Computed values

| Crystal | System | Method | l = 1 component of the spin population in the atom's PAW sphere [electrons] |
|---|---|---|---|
| monoclinic hafnium oxide | N_O–Ca_Hf pair, charge 0, spin 1/2, on the O site with 3 Hf at a mean 2.08 Å, about C1 symmetry, nucleus: O with 3 Hf at 2.02 to 2.12 Å, 2.61 Å from the atom with the most spin | HSE | 0.011 |